We ran r2SCAN on r2SCAN+rVV10 geometries on a Br atom (bonded to Hf of the surface; accepting an H bond from O) of reacted HBr (split into Br (on Hf) and H (on O)) on pristine (001) facet of m-HfO2 (coverage 0.95 × 10¹⁴ cm⁻²) (remark: the surface is metastable, as it has a lower form; other products may be lower) and found that its Q_Bader of Br (ground state) is -0.65 e, its Q_Bader of Br (final state, incl. core-hole charge) is 0.09 e and its number of electrons gained by the adsorbate on core-hole formation from Bader analysis, which overestimates the charge transfer is 0.26.